First-principles data

r2SCAN with spin–orbit coupling predicts that cotunnite-type BaF2 has a spin-splitting energy ΔE (VB) of 0.00 meV, a k-linear spin-splitting coefficient of the valence band of 0.00 eV Å, a conduction-band spin splitting of 0.00 meV and a conduction-band spin-splitting constant α of 0.00 eV Å. r2SCAN+rVV10 predicts that C18H10Br2Cl4N2 (P2_1/c) has a Vzz at the N nucleus of -10.3 ×10²¹ V/m², a η of the EFG at N of 0.23, a N quadrupolar coupling magnitude of 5.10 MHz, a position of the highest-frequency peak in the nitrogen NQR spectrum of 4.12 MHz, a Vzz at the Br nucleus of 71.9 ×10²¹ V/m² and a η of the EFG at Br of 0.08.